Calculated properties

| Compound | Symmetry | Functional | Remark | TO phonon wavenumber at the Brillouin zone centre [cm⁻¹] | measured |
|---|---|---|---|---|---|
| cesium sulfate | Pnma, No. 62 | revPBE+D3 | the highest polar mode's | 1074 | - |
| orthorhombic potassium thioantimonate | - | r2SCAN+D4 | the highest polar mode's | 375 | - |
| lead fluoride | Fm-3m, No. 225 | SCAN | - | 115 | zone-centre TO phonon = 102 cm⁻¹ (fluorite, 298 K) |
| lithium fluoride | - | optB88-vdW | - | 302 | zone-centre TO phonon = 305 cm⁻¹ (rock-salt, far-IR reflectance) |
| B1 strontium oxide | - | SCAN | - | 235 | zone-centre TO phonon = 227 cm⁻¹ |
| zinc-blende boron nitride | - | SCAN | - | 1047 | zone-centre TO phonon = 1065 cm⁻¹ (zincblende, 298 K, Raman microprobe) |
| rock-salt NaBr | Fm-3m | revPBE | - | 105 | zone-centre TO phonon = 16.8 meV, or 136 cm⁻¹ (300 K) |
| Nd2Zr2O7 | Fd-3m | r2SCAN+D3 | the highest polar mode's | 502 | - |
| B1 magnesium sulfide | - | revPBE | - | 213 | zone-centre TO phonon = 251 cm⁻¹ (NaCl type) |
| tungsten oxytetrachloride | I4, No. 79 | HSEsol | the highest polar mode's | 865 | - |
| scheelite-type strontium tungstate | - | r2SCAN meta-GGA | the highest polar mode's | 818 | - |
| indium antimonide | - | PBE+D3 | - | 174 | zone-centre TO phonon = 185 cm⁻¹ (zincblende, k = 0) |
| ZnTe | F-43m | OFR2 | - | 181 | zone-centre TO phonon = 177 cm⁻¹ (zincblende, bulk sample) |
| gahnite (zinc aluminate) | - | HSE06+D3 | the highest polar mode's | 680 | - |
| gallium arsenide | - | r2SCANh | - | 269 | zone-centre TO phonon = 269 cm⁻¹ (300 K, Raman) |
| CsCl-type cesium iodide | - | PET-OMAD, harmonic, on a structure that the potential relaxed and DFT didn't | - | 53.8 | zone-centre TO phonon = 61.5 cm⁻¹ (CsCl type) |